crystal; space group; case; method; remark; result
HF-promoted aqueous hydrolysis of SiCl2(OH)-Cl at the Si-Cl bond; -; 3 further explicit waters, etchant at 1 mol/L, associative path; ωB97M-V/SMD//B3LYP-D4; this method missed its lab check; "Gibbs free energy of the reactant complex relative to the separated reactants at 25 °C 27.0 kJ mol⁻¹; Gibbs free energy of the first transition state (Si-O bond formation and H transfer) relative to the separated reactants at 25 °C 47.6 kJ mol⁻¹; free-energy difference at 25 °C (first intermediate, an adduct, minus separated reactants) 30.9 kJ mol⁻¹; G(TS2, 2 H transfers) − G(separated reactants) at 25 °C 36.3 kJ mol⁻¹; ΔG of the second intermediate vs. separated reactants (adduct, 25 °C) 15.8 kJ mol⁻¹; Gibbs free energy change from the isolated reactants to the third transition state (coupled Si-Cl cleavage and H transfer) at 25 °C 27.5 kJ mol⁻¹"
HfO2(-111) (monoclinic, hydroxylated, terminal OH 2.3/nm², bridging OH 2.3/nm²); -; "band of the S-C stretch of CH2 bonded to C and S (mixed with the rock of CH3 bonded to C; skeletal bend at Hf bonded to six O and S; one mode per cell) at the reacting site after the step OH* + EtSH → SEt* + H2O, 1.3 nm² cell"; PBEsol; "not checked against measurements; the product may have lower forms"; integrated IR absorption intensity per cell, polarised along the surface normal 0.0 km/mol
the gas-phase dissociative electron attachment e⁻ + GeHI2 → GeHI⁻ + I; -; -; r2SCAN-D4//ωB97X-D3(BJ); not checked against measurements; thermodynamic energy threshold E_thr at 0 K -0.01 eV
Mo(110) (clean) vs. a-SiO2 (4.1 OH nm⁻²); -; "initial uptake of tetrakis(dimethylamido)molybdenum after the inhibitor acetic acid (100 Pa; a layer with a one-molecule gap in each cell wherever it stays), precursor at 10 Pa"; transition-state theory on rev-vdW-DF2//r2SCAN+rVV10 (no better than guessing on published processes); "this method missed its lab check on sticking probabilities; first steps on ideal surfaces, not a film's selectivity; one patch of a glass that a learned potential made; the limits are for a further step that takes 1 s or no time; the slab has a lower form; this approach missed its lab check on selectivity; uptake on SiO2 is rough"; "lower bound on the uptake rate on Mo(110) relative to that on SiO2 at 150 °C, as log10 -1.8; upper limit of the log10 uptake-rate ratio Mo(110)/SiO2 at 150 °C 4.4"
amorphous phase of Zr2Al2O7; -; reaction Al-O + H2O → Al-OH + H-O of one molecule with one Al-O bond, at one 1.79 Å bond picked for a low product, with the attacked Al bonded to 4 O, and the leaving O to 2 Al and 1 Zr at angles of 112° and 135° to the bond; r2SCAN+rVV10; "a learned potential made the glass; other bonds change too; the molecule falls apart with no barrier; the attacked bond doesn't fully break"; ZPE-corrected minus uncorrected reaction energy (both measured from the free gas and the empty glass) 0.15 eV
SnO2:W (P42/mnm, 3.12% of Sn sites, [W] = 8.6×10²⁰ cm⁻³); -; periodic array of neutral dopants, at the undoped r2SCAN lattice, no spin-orbit coupling; r²SCAN; not checked against measurements; rms electron–impurity matrix element times supercell volume at momentum transfer 0.66 Å⁻¹, 1.28 eV from the band edge 41 eV Å³
gaseous PbH4; -; name: lead tetrahydride; binary-encounter-Bethe (BEB) theory on Hartree-Fock orbitals with an ωB97M-V threshold; "not checked against measurements; too low, as an outer core shell is left out"; "total electron impact ionisation cross-section at 12 eV 0.434 Å²; total electron impact ionisation cross-section at 15 eV 1.86 Å²; total electron impact ionisation cross-section at 20 eV 3.61 Å²; total electron impact ionisation cross-section at 30 eV 5.61 Å²; total electron impact ionisation cross-section at 50 eV 6.53 Å²; total electron impact ionisation cross-section at 70 eV 6.34 Å²"
Si0.5Ge0.5(100)-(2×1), with one H on each dimer atom; -; "etch step (*Si)SiF3 + HF(g) → *SiH + SiF4(g) (HF breaking the last Si-Si back bond; once the site has reacted with 2 HF), at the Si that starts bonded to F at 1.58, F at 1.59, F at 1.59 and Si at 2.33 Å, whose 2.33 Å bond breaks, 1.22 nm² cell"; r2SCAN+rVV10; one random arrangement of the alloy; "zero-point energy correction to the barrier relative to the adsorbed reactant -0.13 eV; vibrational zero-point correction to the saddle-point energy relative to the infinitely separated reactants -0.06 eV; ZPE correction to E_ads (before reaction) 0.06 eV"
gas-phase DEA reaction InH(NH2)2 + e⁻ → In(NH2)2 + H⁻; -; -; PBE0-D3(BJ)//ωB97X-D3(BJ); not checked against measurements; thermodynamic energy threshold E_thr at 0 K 2.30 eV
non-polar orthorhombic (Pbcn) HfO2 with Ba on 3.12% of the cation sites and compensating vacancies on 1.56% of the O sites; -; clamped to the polar phase's (001) plane at 0% biaxial strain, in its own lowest orientation, one quasi-random Hf31BaO63 cell; r2SCAN+rVV10; -; "average Bader charge per Ba atom 1.55 e; average Bader charge per Hf atom 2.73 e; average Bader charge per O atom -1.37 e"
a single Cu adatom at an A step (with a square microfacet) of Pt(111); -; -; transition-state theory on RPBE with PBEsol's prefactor; "the same calculation in r2SCAN+rVV10 missed its lab check on barriers; the prefactor is assumed, and may be tenfold off"; "k_ex,down per path (T = 25 °C) 1200 s⁻¹; k_ex,down per path (T = 100 °C) 92000 s⁻¹; k_ex,down per path (T = 250 °C) 1.2e+07 s⁻¹; k_ex,down per path (T = 400 °C) 1.9e+08 s⁻¹"
alpha-gallium(III) nitride; -; substitutional Sb impurity at the N site, in its lowest form at each charge; HSE06; not checked against measurements; "relaxation volume at charge +1, Fermi level at the top of the valence band 23.5 Å3; ΔV_rel (q = +1, E_F = E_C) 29.6 Å3; biaxial strain coefficient of the formation energy ((001) plane, tensile strain positive) in charge state +1, Fermi energy at the valence-band maximum -419 meV/%; strain sensitivity of the defect formation energy under [100] uniaxial tensile stress, signed minimum over orientations (q = +1, Fermi level at VBM) -183 meV/%; formation energy change per unit tensile strain under [100] uniaxial stress, highest value over orientations, q = +1, E_F at the valence band maximum -122 meV/%"
monoclinic ZrO2(-111), hydroxylated (4.5 bridging OH per nm²); -; "tricarbonyl(trimethylenemethane)ruthenium adsorbed on a full inhibitor layer of acetylacetone (enol) (bound by Hacac + OH* → C5H7O2* + H2O; 3.0 per nm²), 1.33 nm² cell"; transition-state theory on HSE06-D3(BJ)//r2SCAN+rVV10; "not checked against measurements; with estimated vibrations"; common logarithm of k_des in s⁻¹ for the molecularly adsorbed species leaving intact at 150 °C 12.9
elemental gallium; No. 63; -; LAK; "not checked against measurements; the lattice has imaginary phonons at 295 K in one or more functionals"; "G/A (ballistic) across (001) 1.21 ×10¹⁵ S/m²; G/A (ballistic) across (100) 0.862 ×10¹⁵ S/m²; G/A (ballistic) across (010) 0.940 ×10¹⁵ S/m²; G/A (ballistic) across (110) 0.878 ×10¹⁵ S/m²; G/A (ballistic) across (101) 1.07 ×10¹⁵ S/m²; G/A (ballistic) across (011) 1.14 ×10¹⁵ S/m²"
layer of adsorbed Al(CH3) on aluminum-terminated RuAl (100); -; 1.07 nm² cell; rev-vdW-DF2; at best metastable in rev-vdW-DF2; work function at an adsorbate density of 11.2 nm⁻² 4.48 eV
wz-GaN with a cation-site In concentration of 33.3%; -; (0001) film at 0% biaxial strain, one quasi-random Ga32In16N48 cell, single domain; PBEsol; the same calculation in r2SCAN+rVV10 missed its lab check; substrate-clamped piezoelectric constant d33,f in the out-of-plane direction 2.92 pm/V
pristine (0001) facet of α-phase Al2O3; -; C atom (bonded to 4 F) of intact adsorbed CF4, coverage 0.73 per nm²; HSE06 ΔSCF on r2SCAN+rVV10 geometries; "not checked against measurements; less sure, as electrons probably drifted into a level that the hole pulls down"; C 1s binding energy shift relative to C bonded to 4 F in gas-phase CF4 -0.13 eV
Ga-doped polar orthorhombic Hf0.5Zr0.5O2 (Pca2₁) with Ga on 6.25% of cation sites and charge-compensating vacancies on 1.56% of O sites; -; (111) film at 0% biaxial strain, one quasi-random Hf15Zr15Ga2O63 cell, uniform polarization reversal with oxygen crossing the cation planes, through Pbcm; r²SCAN; not checked against measurements; "polarization reversal barrier 155.0 meV per formula unit; energy offset of the reversed-polarization state from the starting state, without dopant migration 7.2 meV per formula unit; ferroelectric polarization P_s along c, half of the total reversal 2P_s 72.6 μC cm⁻²"
SnHCl2 → SnHCl + Cl (gas phase); -; -; ωB97M-V//ωB97X-D3(BJ); not checked against measurements; bond dissociation energy (BDE) at 0 K 2.45 eV
IrLi; No. 187; -; r2SCAN+SOC; not checked against measurements; "resistivity–mean free path product for transport along a, constant-λ approximation 6.76 ×10⁻¹⁶ Ω m²; resistivity–mean free path product for transport along c, constant-λ approximation 382 ×10⁻¹⁶ Ω m²; ρλ averaged over directions at constant λ 10.1 ×10⁻¹⁶ Ω m²"
a-In–Ga–Zn–O with cation ratio In:Ga:Zn = 2:1:3; -; "Zn atom (neighbours O at 1.88, 1.93 and 1.99 Å; H at 1.61 Å; nearest metal In at 2.94 Å; 1.61 Å from the defect) at interstitial H (charge 0; as H on metal; nearest metals Zn at 1.6 Å, Zn at 1.7 Å, Zn at 1.9 Å, Zn at 3.2 Å and Zn at 3.2 Å)"; r²SCAN; "a learned potential made the glass; the structure isn't a minimum in HSE06; this form is never the stable one in HSE06"; "local s spin magnetization inside the PAW sphere 0.007 electrons; p-projected spin density integrated over the atomic PAW sphere 0.027 electrons; net spin of d character in the atom's projector augmented-wave sphere 0.043 electrons"
bilayer of H-WSTe (S-W-Te from the bottom) on MoSe2 midway between AbA BcB and AbA CaC stacking; -; sites lettered from the bottom, anions in capitals, strained to a common lattice; LDA; not checked against measurements; "energy relative to AbA BcB stacking 25.66 meV per unit cell; spacing of the atomic planes bounding the van der Waals gap 3.068 angstrom; Δφ (electrostatic potential in vacuum, above minus below) 1338.6 mV"
α-AlF3(01-12) with one added AlF3 unit; -; reaction Al* + F* + HNMe2(g) → Al(NMe2)* + HF(g) at the added Al atom (originally bonded to 5 F), 1.92 nm² cell; HSE06-D3(BJ)//r2SCAN+rVV10; not checked against measurements; ligand uptake energy (negative = exothermic) 0.32 eV
reaction CCHC(C)O* + O* → CCC(C)O* + OH* on the Mo(110) surface; -; -; r2SCAN+rVV10//rev-vdW-DF2; the same calculation in rev-vdW-DF2 missed its lab check; activation barrier from reactants adsorbed at infinite separation 2.10 eV